HgZnO2 [R-3m], (11-20) surface, 9.6 Å film by PBEsol => E_vac − E_CBM 4.49 eV
VAu [P4/nmm], neutral Au-on-V antisite, 32-atom cell by PBEsol => electronic DOS in a window of about ±0.4 eV centered on the Fermi energy 1.040 states/eV per atom
SnCuAg2Te4(100) [I-42m], 9.2 Å thick by BEEF-vdW => electronic DOS in a window of about ±0.2 eV centered on the Fermi energy 0.498 states/eV per atom
BiSnCuCo(11-20) [P3m1], 6.1 Å thick by BEEF-vdW => electronic DOS in a window of about ±0.2 eV centered on the Fermi energy 0.851 states/eV per atom
ScNaAs2O7 [C2] by BEEF-vdW => average electron effective mass 0.57 m_e
Al3Pd2Sc3Si(10-10) [P-62m], 12.2 Å thick by WC (remark: doubtful: it includes the strain energy of another functional's geometry) => E_surf 1.74 J m-2
ZnBeTe2 [Cm], neutral tellurium vacancy (site 1 of 4), supercell size: 32 atoms by HSE06 => calculated largest Eg near the Fermi energy 2.406 eV, calculated energy gap between occupied and unoccupied states 2.406 eV
Cu6AgIr [P4/mmm], neutral copper vacancy (next to 2 Ag, 8 Cu and 2 Ir), 32-atom cell, chemical potentials of the pure elements by r²SCAN+SOC => defect formation energy 1.24 eV